First-principles data

monoclinic La4SnBiSe2 in P2/m, no. 10, Sn-119 Mossbauer data
functional: r2SCAN+rVV10
δ(Sn) relative to CaSnO3 or SnO2: 1.98 mm/s
quadrupolar splitting for Sn: -0.09 mm/s
EFG tensor eigenvalue Vzz for Sn: 1.14 ×10²¹ V/m²
ηQ(Sn): 0.05

trigonal Tl3Mn2SnF9 in P-3m1, no. 164, Sn-119 Mossbauer data
functional: DFT (r2SCAN)
δ(Sn) relative to CaSnO3 or SnO2: 4.42 mm/s
quadrupolar splitting for Sn: 0.25 mm/s
EFG tensor eigenvalue Vzz for Sn: -3.07 ×10²¹ V/m²
ηQ(Sn): 0.00

Fe2TiSn in P4/mmm, 119Sn Mössbauer spectrum
functional: DFT (r2SCAN)
δ(Sn) relative to CaSnO3 or SnO2: 1.55 mm/s
quadrupolar splitting for Sn: -0.81 mm/s
EFG tensor eigenvalue Vzz for Sn: 9.80 ×10²¹ V/m²
ηQ(Sn): 0.00

tetragonal Ti2Rh2Sn in P4/mbm, no. 127, Sn-119 Mossbauer data
functional: DFT (r2SCAN)
δ(Sn) relative to CaSnO3 or SnO2: 1.62 mm/s
quadrupolar splitting for Sn: -0.73 mm/s
EFG tensor eigenvalue Vzz for Sn: 8.86 ×10²¹ V/m²
ηQ(Sn): 0.00

monoclinic Sc6SnBi2Te3 in C2/m, no. 12, Sn-119 Mossbauer data
functional: r2SCAN+rVV10
δ(Sn) relative to CaSnO3 or SnO2: 1.88 mm/s
quadrupolar splitting for Sn: 0.06 mm/s
EFG tensor eigenvalue Vzz for Sn: -0.77 ×10²¹ V/m²
ηQ(Sn): 0.10

cubic Sn3Bi4 in P-43m, no. 215, Sn-119 Mossbauer data
functional: r2SCAN+rVV10
δ(Sn) relative to CaSnO3 or SnO2: 2.14 mm/s
quadrupolar splitting for Sn: -0.17 mm/s
EFG tensor eigenvalue Vzz for Sn: 2.10 ×10²¹ V/m²
ηQ(Sn): 0.00

Y4SnAsS2 in Imma, 119Sn Mössbauer spectrum
functional: DFT (r2SCAN)
δ(Sn) relative to CaSnO3 or SnO2: 1.92 mm/s
quadrupolar splitting for Sn: -0.22 mm/s
EFG tensor eigenvalue Vzz for Sn: 2.70 ×10²¹ V/m²
ηQ(Sn): 0.11

Sn2Nb2O7 in C2/m, 119Sn Mössbauer spectrum
functional: DFT (r2SCAN)
δ(Sn) relative to CaSnO3 or SnO2: 3.54 mm/s
quadrupolar splitting for Sn: 1.70 mm/s
EFG tensor eigenvalue Vzz for Sn: -20.4 ×10²¹ V/m²
ηQ(Sn): 0.18